When Ti2VC3 in Immm (+1% biaxial strain in the (100) plane) is calculated with TPSS, the average DOS within approximately ±0.2 eV of the Fermi level is 0.329 states/eV per atom.
We ran GGA-PBEsol on a sheet of HfNbSeSTe2 (remark: doubtful) and found that its average DOS within approximately ±0.2 eV of the Fermi level is 0.654 states/eV per atom.
When tetragonal Ru2MoSi6 (ruthenium molybdenum silicide) in #139 is calculated with LDA, the average DOS within approximately ±0.2 eV of the Fermi level is 0.524 states/eV per atom.
When hexagonal Ba2CuSe3 (barium copper selenide) in #174 (under 4.5 GPa pressure) is calculated with LDA (remark: doubtful: the average over energy may be far from the value at the Fermi level itself, and can even change the other way), the average DOS within approximately ±0.2 eV of the Fermi level is 0.948 states/eV per atom.
We ran WC on monoclinic TiNb2MoN4 (titanium niobium molybdenum nitride) in #10 and found that its average DOS within approximately ±0.2 eV of the Fermi level is 0.281 states/eV per atom.
When PtCd2 in Fm-3m is calculated with LDA (VWN), the average DOS within approximately ±0.2 eV of the Fermi level is 0.307 states/eV per atom and the mean magnitude of the group velocity on the Fermi surface is 10.56 10⁵ m/s.
When monoclinic ordered W0.6Mo0.4 in #12 is calculated with GGA-PBE, the average DOS within approximately ±0.2 eV of the Fermi level is 0.496 states/eV per atom.
We ran RPBE on LuIn2Ga in P4/mmm and found that its average DOS within approximately ±0.2 eV of the Fermi level is 0.402 states/eV per atom and its mean magnitude of the group velocity on the Fermi surface is 7.694 10⁵ m/s.